a tunnelling model on r2SCAN (our DFT code, unrelaxed) run on B for Si in plane 1 (site 2, with 3 Co and 4 Si as neighbours) at a contact of amorphous Co0.50Si0.50 on Si, sample 1 finished: log base 10 of the area-specific contact resistance in Ω cm² = -9.18
PET-MAD (a learned potential) run on a Σ13(510) grain boundary in Cu with C in hole 1 and C for its tight atom finished: energy of segregation per defect = -0.257 eV, EGB = 0.677 J/m2, excess volume ΔV/A = 0.558 Å
r2SCAN (CP2K, on a learned potential's structure) run on Al hopping along Si⁰-Si²⁺-O at a rough Si(001)/SiO2 interface (entry 8: Si-Si 2.30 Å, Si-O-Si 132°) with charge +2 finished: total-energy change for the migration step = -0.420 eV, migration energy barrier = 1.16 eV
HSE06 with spin–orbit coupling run on Sb-on-Ge defect in atomic layer 5 (site 3, next to 2 Ge and 2 Si atoms) of the Si0.5Ge0.5/amorphous Ti0.50(Si,Ge)0.50 junction, sample 2 finished: E_seg (bulk → site) = -0.323 eV, shift in the Schottky barrier for electrons = -0.795 eV
HSE06 with spin–orbit coupling run on sample 2 of silicon contacted by amorphous Co0.50Si0.50 with the Si atom at site 3 of plane 1 (adjacent to 4 Co and 2 Si) replaced by Sb finished: E_seg (bulk → site) = -1.04 eV, shift in the Schottky barrier for electrons = -0.264 eV
LDA (SIESTA, on a learned potential's structure, single-ζ) run on a Σ11(113) grain boundary in Cu with S for its roomy atom and its tight atom taken out, in a 2-fold cell finished: resistance-area product = 0.9329 fΩ m²
PET-MAD (a learned potential) run on Be hopping along Si⁰-Si²⁺-O at a Si(001)/SiO2 interface, model A (entry 20: Si-Si 2.36 Å, Si-O-Si 139°) at +4.0% strain with charge +1 finished: total-energy change for the migration step = -0.817 eV, migration energy barrier = 1.09 eV
CCSD(T) at the basis limit run on insertion reaction SiH(SH) + H3Sn–I → H3Sn–SiH(SH)–I finished: binding energy Eb of the complex = 25.29 kJ/mol, insertion barrier ΔE‡ = -3.04 kJ/mol, energy change of the reaction = -162.31 kJ/mol
PET-MAD (a learned potential) run on a Σ7 twist (0001) grain boundary in Ru with C in hole 3 finished: energy of segregation per defect = -0.949 eV, excess volume ΔV/A = 0.228 Å
HSE06 (our DFT code) run on oxygen on Y(0001) finished: oxygen adsorption energy (θ = 1/4 ML) = -6.58 eV, energy of adsorption of additional oxygen from 1/4 up to 1/2 monolayer coverage = -6.51 eV, oxygen adsorption energy for the coverage step from 1/2 to 1 ML = -6.41 eV, adsorption-induced work-function shift ΔΦ at θ = 1/4 ML = 0.01 eV
PET-MAD (a learned potential) run on vacancy-containing Ru (11-24) GB (model 2, open lattice site vacant) finished: energy of segregation per defect = -0.181 eV, EGB = 2.83 J/m2, excess volume ΔV/A = 0.599 Å
kinetic Monte Carlo on r2SCAN (our DFT code) run on O_ads on Mo(110) (O2 dose 300 L, dosing temperature 600 K) finished: oxygen coverage = 1 ML
r2SCAN (VASP) run on oxygen on Co(0001) at +0.8% strain finished: oxygen adsorption energy (θ = 1/4 ML) = -2.85 eV, energy of adsorption of additional oxygen from 1/4 up to 1/2 monolayer coverage = -2.00 eV, oxygen adsorption energy for the coverage step from 1/2 to 1 ML = -1.21 eV, adsorption-induced work-function shift ΔΦ at θ = 1/4 ML = 0.56 eV
kinetic Monte Carlo on the mean of r2SCAN and BEEF-vdW run on O_ads on Rh(111) (O2 dose 1000 L, dosing temperature 250 K) finished: oxygen coverage = 0.50 ML
a tunnelling model on r2SCAN (VASP, relaxed) run on In for Si in plane 2 (site 4, with 1 Ti and 4 Si as neighbours) at a contact of amorphous Ti0.50Si0.50 on Si, sample 19 finished: log base 10 of the area-specific contact resistance in Ω cm² = -9.20
PET-MAD (a learned potential) run on Σ5(310) Mo GB with S_Mo at the compressed site finished: energy of segregation per defect = -2.56 eV, EGB = -0.965 J/m2, excess volume ΔV/A = 0.746 Å
r2SCAN (VASP, relaxed, arrangements: 3, test path: True) run on carbon hopping along O-Si⁴⁺-O at the +3.2%-strained Si(110)/SiO2 interface (model A, around site 8, Si-O-Si bond angles of 129° and 153°) finished: total-energy change for the migration step = -0.284 eV, migration energy barrier = 2.31 eV
HSE06 with spin–orbit coupling run on wide sample 6 of the Si0.5Ge0.5/amorphous Ti0.50(Si,Ge)0.50 interface with Ga in place of Si at site 3 of layer 2 (surrounded by 2 Ge and 2 Si) finished: E_seg (bulk → site) = -0.443 eV, shift in the Schottky barrier for electrons = 0.207 eV
the mean of r2SCAN and BEEF-vdW run on O/Tc(1 ML)/Pt(111) (ε = +2.4%) finished: oxygen adsorption energy (θ = 1/4 ML) = -4.02 eV, energy of adsorption of additional oxygen from 1/4 up to 1/2 monolayer coverage = -3.51 eV, oxygen adsorption energy for the coverage step from 1/2 to 1 ML = -3.08 eV, adsorption-induced work-function shift ΔΦ at θ = 1/4 ML = -0.10 eV, ν(O–surface) at 1/4 ML coverage = 437 cm-1, ΔE_swap of the top two layers with O adsorbed = 0.58 eV atom⁻¹
PET-MAD (a learned potential) run on Σ17(530) boundary in tungsten containing Cl in interstitial void 1, S in interstitial void 3 and a monovacancy in place of the tightly packed atom finished: energy of segregation per defect = -3.22 eV, EGB = -1.09 J/m2, excess volume ΔV/A = 1.56 Å
PET-MAD (a learned potential) run on Tl hopping along Si¹⁺-O-Si⁴⁺ at a Si(110)/SiO2 interface, model A (across 33: Si-O-Si 160°) at -3.8% strain finished: formation energy (reference: atom in c-Si) = 0.919 eV, total-energy change for the migration step = 3.47 eV
HSE06 with spin–orbit coupling run on sample 16 of silicon contacted by amorphous Ti0.50Si0.50 with the Si atom at site 2 of plane 2 (adjacent to 1 Ti and 3 Si) replaced by B finished: E_seg (bulk → site) = -0.724 eV, shift in the Schottky barrier for electrons = 0.117 eV
r2SCAN (VASP, on a learned potential's structure) run on S jump in a-SiO2 (model C, path O–Si⁴⁺–O, site 144, θ(Si–O–Si) = 165°, 142°) finished: formation energy (reference: atom in c-Si) = 2.12 eV, total-energy change for the migration step = -0.600 eV
PET-MAD (a learned potential, unrelaxed) run on B in a void of the film (site 1, with no as neighbours) at a contact of amorphous Ti0.33(Si,Ge)0.67 on Si0.5Ge0.5, sample 3 finished: E_seg (bulk → site) = 2.36 eV